DFT results

formula  case  functional  remark  result
gas-phase reaction Ir(EtCp)(cod) → IrH(cod) + cyclo[C(CHCH3)CHCHCHCH]  cod: 1,5-cyclooctadiene  RPBE//PBE0-D3(BJ)  not checked against measurements  ΔH_rxn at 298 K 239.3 kJ mol⁻¹
gas-phase reaction CH3CH(CH3)NCCH2 → CH3CHCH3 + CH2CN  -  CCSD(T)//PBE0-D3(BJ)  not checked against measurements  ΔH_rxn at 298 K 222.5 kJ mol⁻¹
gas-phase reaction MoF5 → MoF4 + F  -  r²SCAN+rVV10//PBE0-D3(BJ)  -  ΔH_rxn at 298 K 430.8 kJ mol⁻¹
gas-phase reaction V(NiPr2)4 → V(NHiPr)(NiPr2)3 + propene  -  ωB97M-V//PBE0-D3(BJ)  not checked against measurements  heat of reaction at 298 K (ΔH, negative if exothermic) 22.9 kJ mol⁻¹; Gibbs free energy of reaction at 298 K and 1 bar -38 kJ mol⁻¹; Gibbs free energy of reaction at 500 K and 1 bar -81 kJ mol⁻¹; Gibbs free energy of reaction at 700 K and 1 bar -123 kJ mol⁻¹
the gas-phase ligand exchange NbI5 + BH3 → NbHI4 + BH2I  -  PW6B95-D3(BJ)//ωB97X-D3(BJ)  not checked against measurements  heat of reaction ΔH at 298 K 16.5 kJ mol⁻¹
gas-phase reaction V(NEt2)4 + H2O → V(NEt2)3(OH) + HNEt2  -  PBE0-D3(BJ)  not checked against measurements  heat of reaction at 298 K (ΔH, negative if exothermic) -31.9 kJ mol⁻¹; reaction entropy at a temperature of 298 K and a pressure of 1 bar 46 J/(mol K)
gas-phase reaction Rh(MeCp)(chd) → Rh(cyclo[CH2CHCHCHCHCH]) + cyclo[C(CH3)CHCH2CHCH]  chd: 1,3-cyclohexadiene  r²SCAN+rVV10//PBE0-D3(BJ)  not checked against measurements; a ground state's spin is unsure  ΔH_rxn at 298 K 365.9 kJ mol⁻¹
gas-phase reaction AlClF2 → AlClF + F  -  CCSD(T)//PBE0-D3(BJ)  not checked against measurements  ΔH_rxn at 298 K 646.5 kJ mol⁻¹
gas-phase reaction AlH2(hfac) → Al(hfac) + H2  hfac: hexafluoroacetylacetonate  r²SCAN-D4//PBE0-D3(BJ)  not checked against measurements  ΔH_rxn at 298 K 146.9 kJ mol⁻¹
the gas-phase reaction cyclo[C(CH2CH3)CH2CH2CH2CH2CH] → cyclo[C(CH2)CH2CH2CH2CH2CH] + CH3  -  RPBE//PBE0-D3(BJ)  -  ΔH_rxn at 298 K 268.4 kJ mol⁻¹
gas-phase reaction AlH3(NEtMe2) + H2O → AlH2(OH)(NEtMe2) + H2  -  ωB97M(2)//PBE0-D3(BJ)  not checked against measurements  heat of reaction at 298 K (ΔH, negative if exothermic) -119.7 kJ mol⁻¹
gas-phase reaction Sn(vinyl)Cl3 → SnHCl3 + C2H2  -  PBE0-D3(BJ)  not checked against measurements  heat of reaction at 298 K (ΔH, negative if exothermic) 191.3 kJ mol⁻¹; reaction entropy at a temperature of 298 K and a pressure of 1 bar 135 J/(mol K)
gas-phase reaction Ir(acac)(CO)2 → Ir(CO)2 + acac  acac: acetylacetonate  optB88-vdW//PBE0-D3(BJ)  not checked against measurements; spin-orbit coupling is treated only roughly  ΔH_rxn at 298 K 437.6 kJ mol⁻¹
bimolecular gas-phase exchange Al(CH₃)₂Cl + Zn(C₂H₅)₂ → Al(C₂H₅)(CH₃)₂ + Zn(C₂H₅)Cl  -  ωB97M-V//ωB97X-D3(BJ)  not checked against measurements  heat of reaction ΔH at 298 K 11.2 kJ mol⁻¹; Gibbs free energy of reaction at 100 °C and 1 bar 11.3 kJ mol⁻¹; Gibbs free energy of reaction at 200 °C and 1 bar 11.3 kJ mol⁻¹; Gibbs free energy of reaction at 300 °C and 1 bar 11.3 kJ mol⁻¹; Gibbs free energy of reaction at 400 °C and 1 bar 11.4 kJ mol⁻¹
gas-phase reaction InMe2(NiPr2) → InHMe2 + iPrN=CMe2  -  ωB97M(2)//PBE0-D3(BJ)  not checked against measurements  heat of reaction at 298 K (ΔH, negative if exothermic) 90.6 kJ mol⁻¹
gas-phase reaction Se(OiPr)2 → SeH(OiPr) + Me2CO  -  r²SCAN-D4//PBE0-D3(BJ)  not checked against measurements  heat of reaction at 298 K (ΔH, negative if exothermic) 8.4 kJ mol⁻¹